Computed values

When CaYAgAl (space group No. 216) is calculated with DFT (LDA), the density of states within about 0.2 eV of the Fermi level is 0.609 states/eV per atom and the mean Fermi velocity is 4.838 10⁵ m/s.

We ran DFT (r2SCAN) on a (110)-oriented TaPd surface (space group No. 129) (7.0 Å film) and found that its density of states within about 0.2 eV of the Fermi level is 0.696 states/eV per atom.

We ran DFT (LDA) on LaScGa2 (space group Fm-3m) and found that its density of states within about 0.2 eV of the Fermi level is 0.539 states/eV per atom and its mean Fermi velocity is 4.160 10⁵ m/s.

When CaMnIrGe2 (space group I-4m2) is calculated with DFT (LDA), the density of states within about 0.2 eV of the Fermi level is 0.369 states/eV per atom, the spin polarisation near the Fermi level is -8.53 % and the largest spin moment on one atom is 2.753 μB.